Computed values

| compound | symmetry | system | method | remark | result |
|---|---|---|---|---|---|
| monoclinic Nd(SO4)(OH) | P21/c | Nd vacancy (V_{Nd}) | HSE06 | 4f levels left out | (0/-) defect level above the top of the valence band 2.02 eV; (0/-) defect level below the bottom of the conduction band 5.37 eV; (-/3-) defect level above the top of the valence band 2.77 eV; (-/3-) defect level below the bottom of the conduction band 4.61 eV |
| laurionite-type Pb(OH)I | - | substitutional S on the O site (S_{O}) | HSE06 | - | (2+/0) defect level above the top of the valence band 0.71 eV; (2+/0) defect level below the bottom of the conduction band 2.97 eV; (0/2-) defect level above the top of the valence band 3.14 eV; (0/2-) defect level below the bottom of the conduction band 0.54 eV |
| norsethite BaMg(CO3)2 | R-3c | substitutional La on the Ba site (La_{Ba}) | HSE06 | further charges may be stable | (+/-) defect level above the top of the valence band 4.85 eV; (+/-) defect level below the bottom of the conduction band 1.42 eV; (-/2-) defect level above the top of the valence band 5.75 eV; (-/2-) defect level below the bottom of the conduction band 0.52 eV; (2-/3-) defect level above the top of the valence band 5.77 eV; (2-/3-) defect level below the bottom of the conduction band 0.51 eV |
| triclinic Y2MoO3(SeO3)3 | P-1 | Mo-on-Y antisite (Mo_{Y}), Wyckoff 2i, at 0.2 0.18 0.17 in direct coordinates | HSE06 | - | (3+/2+) defect level above the top of the valence band 0.88 eV; (3+/2+) defect level below the bottom of the conduction band 3.30 eV; (2+/+) defect level above the top of the valence band 1.18 eV; (2+/+) defect level below the bottom of the conduction band 3.00 eV; (+/0) defect level above the top of the valence band 3.10 eV; (+/0) defect level below the bottom of the conduction band 1.09 eV |
| diamond cubic Si | - | F in an interstitial position (F_{i}) | r²SCAN with HSE06 band edges | - | (+/-) defect level above the top of the valence band 0.88 eV; (+/-) defect level below the bottom of the conduction band 0.27 eV |
| tetragonal Mg2HgCdSe4 | I-42m | H in an interstitial position (H_{i}) | HSE06 | further charges may be stable | (+/-) defect level above the top of the valence band 1.87 eV; (+/-) defect level below the bottom of the conduction band 0.11 eV |
| orthorhombic RbNa2BO3 | Pmmn | substitutional Si on the B site (Si_{B}) | HSE06 | - | (+/0) defect level above the top of the valence band 2.52 eV; (+/0) defect level below the bottom of the conduction band 2.33 eV; (0/-) defect level above the top of the valence band 3.95 eV; (0/-) defect level below the bottom of the conduction band 0.90 eV |
| β-Ga2O3 | C2/m | Fe–S complex (Fe_{Ga}–S_{O}) | r2SCAN | Fe_Ga–S_O(+6) may not be converged; Fe_Ga–S_O(+5) may not be converged; the host may rearrange around Fe_Ga–S_O(+5); the host may rearrange around Fe_Ga–S_O(+6) | (6+/5+) defect level above the top of the valence band -0.21 eV |
| orthorhombic TiO(SO4) | Pnma | O vacancy (V_{O}), Wyckoff position 4a (0, 0, 0) | r²SCAN with HSE06 band edges | further charges may be stable; The perfect crystal gains by a distortion that a defect or a carrier set off in another calculation, so it is probably unstable at 0 K, and these numbers are for the undistorted form | (2+/+) defect level above the top of the valence band 2.62 eV; (2+/+) defect level below the bottom of the conduction band 1.09 eV |
| orthorhombic HgZn2S3 | Fdd2 | S-on-Zn antisite (S_{Zn}), Wyckoff position 8a (0, 0, 1.0) | HSE06 | further charges may be stable | (2+/+) defect level above the top of the valence band 0.34 eV; (2+/+) defect level below the bottom of the conduction band 1.77 eV; (+/0) defect level above the top of the valence band 0.89 eV; (+/0) defect level below the bottom of the conduction band 1.22 eV; (0/2-) defect level above the top of the valence band 1.69 eV; (0/2-) defect level below the bottom of the conduction band 0.41 eV |
| O1-NiO2 | P-3m1 | Gd on Ni's site | HSE06 | 4f levels left out | (2+/+) defect level above the top of the valence band 1.37 eV; (2+/+) defect level below the bottom of the conduction band 1.11 eV; (+/0) defect level above the top of the valence band 1.49 eV; (+/0) defect level below the bottom of the conduction band 0.99 eV; (0/-) defect level above the top of the valence band 1.50 eV; (0/-) defect level below the bottom of the conduction band 0.98 eV |
| rhombohedral BiInTe2 | R3m | substitutional F on the Te site (F_{Te}), Wyckoff position 3a (0, 0, 0.59) | HSE06 | The perfect crystal gains by a distortion that a defect or a carrier set off in another calculation, so it is probably unstable at 0 K, and these numbers are for the undistorted form | (0/-) defect level above the top of the valence band 0.00 eV; (0/-) defect level below the bottom of the conduction band 0.15 eV |
| trigonal AlSiO3 | P-31m | O vacancy (V_{O}) | DD-RSH-CAM | - | (2+/+) defect level above the top of the valence band 3.12 eV; (2+/+) defect level below the bottom of the conduction band 5.65 eV; (+/0) defect level above the top of the valence band 3.54 eV; (+/0) defect level below the bottom of the conduction band 5.23 eV; (0/-) defect level above the top of the valence band 7.19 eV; (0/-) defect level below the bottom of the conduction band 1.58 eV |
| orthorhombic CdAsP | I212121 | substitutional Se on the P site (Se_{P}) | HSE06 | - | (+/0) defect level above the top of the valence band 1.13 eV; (+/0) defect level below the bottom of the conduction band 0.01 eV |
| monoclinic Cu2HgGeSeS3 | Cm | substitutional Li on the Hg site (Li_{Hg}) | r²SCAN with HSE06 band edges | - | (0/-) defect level above the top of the valence band 0.04 eV; (0/-) defect level below the bottom of the conduction band 0.90 eV |
| La2SiO4Se | Pbcm | interstitial H | HSE06 | further charges may be stable | (+/-) defect level above the top of the valence band 1.96 eV; (+/-) defect level below the bottom of the conduction band 1.80 eV |